DFT results

Calculations on Ag2Au7Cu [Pm] with PET-OMat-S (machine-learned potential) yield an elastic Debye temperature of 135.2 K.
With MACE-MPA-0 (machine-learned potential), we obtain for Pd4Se5S3 [R3] an elastic Debye temperature of 230.2 K.
Calculations on MgCdHgZnS4 [I-4] with DFT (r2SCAN) yield an elastic Debye temperature of 247.4 K.
With MACE-MPA-0 (machine-learned potential), we obtain for the scandium copper silver selenide Sc3CuAg2Se6 [P-31m] an elastic Debye temperature of 194.9 K.
Calculations on the lanthanum aluminum silicide La2AlSi [Pmc21] with DFT-PBEsol yield an elastic Debye temperature of 269.4 K.
Calculations on CoPS [Pca21] with DFT (r2SCAN) yield an elastic Debye temperature of 719.6 K.
Calculations on intermetallic Hf4Zn2In5 [P2/m] with DFT (r2SCAN) yield an elastic Debye temperature of 289.3 K.
Calculations on intermetallic FeAu5 [C2/m] with EAM (force field) yield an elastic Debye temperature of 193.9 K.